DFT results

crystal, space group, case, functional, longest Pd–X distance (X = first-shell neighbor) [angstrom], out-of-plane strain normal to (001) [%]
monoclinic intermetallic Fe2PtPd4Ni5, "Pm, no. 6", +2.25% biaxial strain parallel to (001), DFT (PBEsol), 2.800, -1.925